First-principles data

According to HSE, the Mg_Al-La_Al complex in corundum (alumina) (charge 0, spin 1/2, about C1 symmetry, nucleus: O with 4 Al at 1.86 to 1.99 Å, 2.74 Å from the atom with the most spin) has a p-projected spin magnetization within the atom's PAW sphere of 0.019 electrons.
At the HSE level, the Ta_Hf-C_O complex in baddeleyite-type hafnium oxide (charge -2, spin 1/2, on the O site with 4 Hf at a mean 2.20 Å, about C1 symmetry, nucleus: O with 2 Hf at 2.03 to 2.11 Å and 1 Ta at 2.08 Å, 2.08 Å from the atom with the most spin) shows a p-projected spin magnetization within the atom's PAW sphere of 0.003 electrons.